formula & system & theory & remark & fluorine-phosphorus distance in the transition-state geometry, for the bond that breaks [Å] & ν$_{imag}$ of the transition state (lower bound) [cm^-1] \\
\hline
clean (001)-oriented slab of monoclinic HfO$_2$ & etch step PF3(g) → F (on 2 Hf) + PF2 (on 1 Hf and 1 O), with the surface's Hf-O parted (PF3 breaking its P-F bond), 1.06 nm² supercell & r2SCAN+rVV10 & the surface is metastable, as it has a lower form & 1.86 & 71 \\